Compound  Space group  System  Method  Remark  Result
α-cristobalite SiO2(101) with a single-silanol density of 4.9 nm⁻²  -  band of the O-H stretch of OH bonded to Si (2 modes per cell) at the reacting site before the step O-H* + Mo(NtBu)2(NMe2)2 → O-Mo(NtBu)2(NMe2)* + HNMe2, cell covering 1.6 square nanometres  r2SCAN+rVV10  such values missed their lab check in r2SCAN+rVV10  intensity-weighted band centre (harmonic) 3773 1/cm; Morse estimate of the anharmonic vibrational wave number 3582 1/cm; harmonic frequency ω of the deuterated analog (D for H) 2748 1/cm
Ru(0001)/HfAl(001) junction between hcp Ru and CrB-type HfAl  -  bottom → top, 8:3 surface cells, ε_max = 2%, close-packed rows ∥  DFT (r2SCAN)  an idealized interface  interlayer distance, lower Ru to upper HfAl 2.20 Å; shortest interfacial Ru–Al bond length, lower Ru to upper HfAl 2.42 Å; shortest interfacial Ru–Hf bond length, lower Ru to upper HfAl 2.52 Å
interstitial H in the subsurface of Al-terminated θ-CuAl2(001)  -  9.6 H/nm² adlayer (7 per cell), weakest-bound atom placed in its most stable position at most 2.15 Å beneath the surface, all others adsorbed  RPBE on rescaled rev-vdW-DF2 geometries  the same calculation in rev-vdW-DF2 missed its lab check on pure metals  energy relative to the H adatom 0.32 eV
ZrC  Fm-3m  Cu migration by the vacancy mechanism, on Zr's site, paired with a vacancy of Zr  DFT (r2SCAN)  not checked against measurements  solute–vacancy binding energy (positive = attractive) 3.21 eV
cleavage of the Al–O bond of Al(OH)2(H2O)–OSi(OH)3, a molecular model of aluminum silicate, by H2O2 in aqueous solution with retention of the O–O linkage  -  with 3 more explicit water molecules and 1 mol dm⁻³ etchant, entering group attaches to the metal first, not the most favourable route found  r2SCAN-D4/SMD//B3LYP-D4  this method missed its lab check; the metal has fewer neighbors than in many solids, so may react far more easily than its film; the metal may hold too few waters; ωB97M-V's barriers on metals are below measured ones; forms with a further bridge, which can be much lower, were left out  overall free-energy barrier ΔG‡ (25 °C, largest climb from the reactants or any earlier minimum) 58.7 kJ/mol
AlCl2F adsorbed on Al/Ir-terminated IrAl(110)  -  -  r2SCAN+rVV10//rev-vdW-DF2  the same calculation in rev-vdW-DF2 missed its lab check  adsorption energy (negative values indicate binding) -2.50 eV; formation energy ΔE_f with respect to solid aluminum and gaseous HCl, HF and H2 -5.85 eV
a shorted capacitor of tetragonal (P4mm) BaTiO3 (001) between LaO-ended LaNiO3(001) electrodes  -  17 cation planes thick, ending in TiO2, cubic perovskite LaNiO3 strained to fit the film, abrupt single-domain model  r2SCAN+rVV10  not checked against measurements; carriers spilled into the film in r2SCAN+rVV10, so barriers and fields reflect a pinned band edge, not the interface  out-of-plane electric field E_z inside the film (negative if antiparallel to P) -2.2 MV/cm
amorphous InGaZnO4 quenched at 3 K/ps  -  In atom (bonded to 6 O at 2.09 to 2.29 Å) (the lower in coupling of 2 such), pristine structure from quench run 8  HSE06 on r2SCAN geometries  such values missed their lab check, which had only other elements; a learned potential made the glass  nuclear quadrupole interaction constant C_Q(¹¹⁵In) -255 MHz
single gas-phase pair of neutral Sn and Ta atoms  -  lowest electronic state obtained, classical binary collision, repulsive part of the potential only, tantalum on tin at rest, incident energy in the lab frame  scalar-relativistic r2SCAN  not checked against measurements  nuclear contribution to the stopping cross section at 252 eV 668 eV Å²; nuclear contribution to the stopping cross section at 757 eV 1290 eV Å²; nuclear contribution to the stopping cross section at 2524 eV 2470 eV Å²; nuclear contribution to the stopping cross section at 7573 eV 4180 eV Å²
unsupported 8-cation-layer HfO2 (100) slab cleaved from the tetragonal P42/nmc phase  -  hkl in the 3.6 × 3.6 × 5.2 Å cell setting, 5 H2O/37 Å² adsorbed on each face  r2SCAN+rVV10  not checked against measurements; it may have no barrier to the lower form; only metastable  ECN of cation layer 1 from each surface, averaged over the two sides 6.5; ECN of cation layer 2 from each surface, averaged over the two sides 7.0; ECN of cation layer 3 from each surface, averaged over the two sides 7.0; ECN of cation layer 4 from each surface, averaged over the two sides 6.8
one Hf atom on free-standing monolayer 1T-HfS2 with one S vacancy in the upper face  -  -  rev-vdW-DF2 on r2SCAN+rVV10 geometries  the same calculation in r2SCAN+rVV10 missed its lab check  E_TS − E_free atom for penetration through the sheet -2.89 eV; transition-state energy for passing through the sheet, relative to an adatom on the pristine sheet 2.02 eV
the gas-phase dissociative ionization e⁻ + ZrF(NMe2)2 → ZrF(NMe2) + NMe2⁺ + 2 e⁻  -  -  B2GP-PLYP-D3(BJ)//ωB97X-D3(BJ)  not checked against measurements; a ground state's spin is unsure; the ion is taken intact, though it has a lower isomer  thermochemical threshold E_th(0 K) 12.98 eV
a-Al2O3 slab with 7.2 surface OH per nm²  -  reaction Ru(dmbd)(CO)3 → Ru(dmbd)(CO)2* + CO (Ru(dmbd)(CO)3 = tricarbonyl(2,3-dimethylbutadiene)ruthenium), 1.11 nm² periodic slab, gas held at 10 Pa  transition-state theory on ωB97M-V//r2SCAN+rVV10  not checked against measurements; one patch of a glass that a learned potential made; the slab has a lower form  decadic logarithm of the rate constant for release of the gaseous product from the surface in s⁻¹ at 250 °C 12.9
Si(111) capped by a monolayer of H, one on each topmost Si  -  etch step (*Si)GeBr3 + H(g) → *Si• + GeHBr3(g) (H• breaking the last Ge-Si back bond, from the Ge side), simulation cell with a 1.15 nm² cross-section parallel to the surface  HSE06-D3(BJ)//r2SCAN+rVV10  this method missed its lab check on barriers; its electronic state is in doubt; semilocal DFT tends to lower or remove radicals' barriers; the saddle covers only a later part of the step  reaction barrier with respect to the path's starting point 0.03 eV; maximum energy climb along the path through desorption, from any state to a later one 0.59 eV
first activated complex in the rupture of the In-P bond of the InP model cluster In(OH)2(H2O)-PH2 by H2O in aqueous medium  -  4 further explicit waters, in pure water, hydrolysis; at this point: 3 H transfers  B3LYP-D4/C-PCM  -  In–P_LG distance (LG: leaving group) 2.535 Å; abs(ν_imag) 1107 1/cm
reaction C2H4* → 2 CH2* on Si-terminated hexagonal MoSi2(10-11)  -  -  optB88-vdW//rev-vdW-DF2  not checked against measurements  Δ_rE for separately adsorbed species -0.15 eV
Ru (elemental ruthenium)  P6_3/mmc  indium on the ruthenium site at the prism-plane a-type edge dislocation, slip vector 1/3⟨11-20⟩, slip plane (1-100), dislocation line parallel to [0001], linear defect density 1 per 8.5 Å  DFT-PBEsol  the same calculation in r2SCAN missed its lab check in other metals  dislocation binding energy E_b (E_b > 0 means attraction) 2.09 eV
SiO2/GaN system (polar GaN orientations)  -  N atom (bonded to 1 H at 1.00 Å and 3 Ga at 1.95 to 1.96 Å; bonded to the added H; 6.2 Å into the GaN from the interface at the N face (000-1) of GaN) at interstitial H (charge +1; 5.2 Å into the GaN from the interface at the N face (000-1) of GaN) in a stack  PBEsol ΔSCF on HSE06 geometries  atoms' shifts narrowly missed their lab check; one small model of the interface  N 1s BE shift vs. the same atom without the defect 1.03 eV; ΔE_B^initial(N 1s) vs. the same atom without the defect 0.65 eV; final-state relaxation contribution to the N 1s BE shift vs. the same atom with no defect 0.38 eV
wurtzite GaN co-doped with Ca (16.7% of cation sites) and Hf (16.7% of cation sites)  -  no applied stress, one SQS realization with cell contents Ga32Ca8Hf8N48  r2SCAN+rVV10  -  average Born effective charge of N perpendicular to the c axis -2.76 e; mean Born dynamical charge of N along [0001] or [001] (c axis) -2.89 e
clean β-Si3N4(0001) surface  -  band of the symmetric Si-N stretch of N bonded to Hf and two Si (mixed with the skeletal bend at Si bonded to Cl, Hf and three N; one mode per cell) at the reacting site after the step HfCl4 → HfCl3* + Cl*, cell covering 1.5 square nanometres  HSE06-D3(BJ)  such values missed their lab check in r2SCAN+rVV10; the product may have lower forms; less sure, as it couples to atoms that were held  harmonic vibrational wavenumber ν̃ 828 1/cm
CoSi (cobalt monosilicide)  P2_13  Cu at the Co position (CuCo)  DFT-PBEsol  not checked against measurements  formation energy relative to the most stable Cu site in the extreme Co-rich limit, where a native defect has zero formation energy 1.79 eV; formation energy relative to the most stable Cu site in the extreme Si-rich limit, where a native defect has zero formation energy 0.00 eV; formation energy relative to the most stable Cu site, at the midpoint of the chemical potential range 0.00 eV
clean W(110) surface  -  reaction [CH2O]* + Mo(PhEt)2 → [CH2O]Mo(PhEt)* + PhEt (Mo(PhEt)2 = bis(ethylbenzene)molybdenum) at a full inhibitor layer of trimethoxy(propyl)silane (bound by Si(nPr)(OMe)3 → SiC5H13O2* + CH2O* + ½ H2; 2.0 per nm²), cell footprint 1.48 nm²  r2SCAN+rVV10  not checked against measurements  reaction energy from the separated reactants to the separated products 1.23 eV
dissociative (e,2e) ionization of gas-phase AlH(PH3) to PH3⁺ and neutral AlH  -  -  ωB97M-V//ωB97X-D3(BJ)  not checked against measurements  thermochemical threshold E_th(0 K) 10.04 eV
CsCl-type NiAl bicrystal with Mn-for-Al substitution at its Σ5 (310)[001] symmetric tilt boundary  -  1.29 solutes per nm² of boundary  LDA + Landauer transport  the same calculation in r2SCAN missed its lab check on pure metals' clean boundaries; what a magnetic solute adds depends strongly on the functional; may not be converged  ΔRA relative to the clean boundary 0.045 fΩ m²; resistance–area product (RA) 0.594 fΩ m²; mean electron reflection probability 37.5 %; area-normalised Landauer conductance, G/A 0.6308 ×10¹⁵ S/m²